Crystal	Symmetry	System	Functional	Change of the net moment by a vacancy [μB]
HfBa2S4	I4/mmm	neutral vacant S site (Va_S)	r2SCAN+rVV10	0.00
Mo5W8Te26	Ama2	neutral vacant Te site (Va_Te)	r2SCAN+rVV10	0.00
CdHg2MgTe4	I-42m	neutral vacant Cd site (Va_Cd)	r2SCAN+rVV10	0.00
NaMg5Cr4Si5O24As	I-4c2	neutral vacant O site (Va_O)	r2SCAN+U	0.00
ordered In0.5Al0.5As	R3m	neutral vacant In site (Va_In)	r²SCAN	0.94
Mo3Te4	R-3	neutral vacant Te site (Va_Te)	r²SCAN	0.00
WFe5Sr9O21	C2/m	neutral vacant O site (Va_O)	r2SCAN+U	2
Sn3InPt4Hf4	P-43m	neutral vacant Hf site (Va_Hf)	r²SCAN	0.00